{"formula": "Cl diffusion along the Σ13 (320)[001] symmetric tilt grain boundary in fcc Cu", "xc": "r²SCAN", "remark": "this method missed its lab check", "activation energy for migration of the Cl–vacancy pair on Cu sites along [001] [eV]": 1.13, "activation energy for migration of the Cl–vacancy pair on Cu sites along [2-30] [eV]": 1.52}